hybrid DFT (HSE06) predicts that nitrogen on the oxygen site adjacent to nitrogen on the oxygen site (N_O–N_O) in c-In2O3 (charge +2, spin 1, about C2 symmetry, nucleus: In with 4 O at 2.10 to 2.14 Å and 2 N at 2.25 Å, 2.25 Å from the atom with the most spin) (remark: the isotropic part lacks core polarization) has an isotropic part of the ¹¹⁵In hyperfine interaction of -144 MHz and a ¹¹⁵In dipolar hyperfine coupling T (A∥ = A_iso + 2T) of 10.5 MHz.